DFT results

Ba5Gd8Co4O21 in I4/m by r2SCAN+U => ⟨V_Bader⟩(Ba) 23.5 Å^3, ⟨V_Bader⟩(Gd) 14.0 Å^3, ⟨V_Bader⟩(Co) 9.9 Å^3, ⟨V_Bader⟩(O) 13.7 Å^3
GeSiTe3 in P-31m by r2SCAN+rVV10 => ⟨V_Bader⟩(Ge) 19.1 Å^3, ⟨V_Bader⟩(Si) 16.3 Å^3, ⟨V_Bader⟩(Te) 36.5 Å^3